DFT results

the reaction Ru(CH2CHCH2)2* → Ru(CH2CHCH2)(CH2CCH2)* + H* on Ru(0001) | harmonic transition-state theory on RPBE//rev-vdW-DF2 | log₁₀ of the forward rate constant kf (s⁻¹) at 200 °C 10.4 | log₁₀ of the forward rate constant kf (s⁻¹) at 300 °C 10.9 | log₁₀ of the forward rate constant kf (s⁻¹) at 400 °C 11.3 | log10 of the reverse reaction rate per site in s⁻¹ at unit coverages and 300 °C 7.2
α-cristobalite SiO2(101) with 4.9 single silanols per nm², band of the antisymmetric C-H stretch of CH3 bonded to Si (6 modes per cell) at the reacting site before the step O-SiMe3* + ZnEt2 → O-ZnEt* + SiMe3Et (earlier: SiMe3(NMe2) binds at O-H and loses NMe2 as HNMe2), 1.6 nm² cell | rev-vdW-DF2 | avg. bond length (stretching bonds) 1.103 Å
a free-standing (111) film of 5 cation layers cut from polar orthorhombic (Pca21) HfO2, polar axis c, with 1 × (O²⁻ added on the positive face and O²⁻ taken off on the negative face) per 45 Å² cell | one-shot HSE06 on r2SCAN+rVV10 orbitals and geometries (remark: not checked against measurements; the k-mesh can miss a band edge) | bulk-referenced electron affinity (positive polarization face) 0.91 eV
β-Ga₂O₃ (010) surface without adsorbates, N atom (bonded to 2 C, and to Ga of the surface) of intact adsorbed pyridine, coverage = 0.73/nm2 | HSE06 ΔSCF on r2SCAN+rVV10 geometries (remark: not checked against measurements; the surface is metastable, as it has a lower form; less sure, as electrons probably drifted into a level that the hole pulls down) | ΔBE(N 1s) relative to N bonded to 2 C in gaseous pyridine 1.75 eV
a-In-Ga-O (cation ratio In:Ga = 1:1), In atom (neighbours O at 2.05, 2.10, 2.18, 2.25 and 2.30 Å; nearest metal Ga at 3.29 Å; 3.49 Å from the defect) at an O vacancy (charge +2; the missing O was bonded to 3 Ga; nearest metals Ga at 2.2 Å, Ga at 2.2 Å, Ga at 2.8 Å, Ga at 2.9 Å and Ga at 3.5 Å) | HSE06 on r2SCAN geometries (remark: such values missed their lab check, which had only other elements; a learned potential made the glass) | ¹¹⁵In quadrupolar coupling constant C_Q 161 MHz | quadrupole asymmetry parameter η 0.37
Si(110) with singly terminated top-layer atoms (9.6 per nm² carrying F instead of H, any others keeping H), recoil ejection of SiF from the surface, 8.71 eV center-of-mass recoil of SiF along the outward normal, with its Si atom 1.34 Å below the highest atom and 3 Si-Si bonds to the substrate, cell area 1.25 nm², T = 0 K, one trajectory | r2SCAN molecular dynamics | atomic-sphere magnetic moment of the SiF group at t = 8.89 fs 0.00 Bohr magnetons | atomic-sphere magnetic moment of the SiF group at t = 18.4 fs 0.00 Bohr magnetons | atomic-sphere magnetic moment of the SiF group at t = 29.08 fs 0.00 Bohr magnetons | atomic-sphere magnetic moment of the SiF group at t = 42.29 fs 0.00 Bohr magnetons | atomic-sphere magnetic moment of the SiF group at t = 58.42 fs 0.00 Bohr magnetons | atomic-sphere magnetic moment of the SiF group at t = 80.29 fs 0.12 Bohr magnetons
Sb at the Σ3 (112)[1-10] symmetric tilt grain boundary in bcc Mo, one solute atom per 0.73 nm² | DFT (r2SCAN) (remark: not checked against measurements) | solute energy at the most stable free-surface site on either side of the fracture, relative to substitutional solution in bulk Mo (negative = segregates) -3.25 eV
the reaction HfCpNCl2* → HfCpNCl* + Cl* on Hf/N-terminated HfN(100) | optB88-vdW//rev-vdW-DF2 (remark: this method puts whole depositions too far uphill) | ΔE_rxn (species adsorbed separately) -0.23 eV
cubic trimolybdenum silicide (space group Pm3̄n), vacancy-mediated Mn diffusion, occupying the Mo lattice site, associated with a missing Mo atom | PBEsol on r2SCAN geometries (remark: the same calculation in r2SCAN missed its lab check; an upper bound) | Q at fixed vacancy concentration 2.34 eV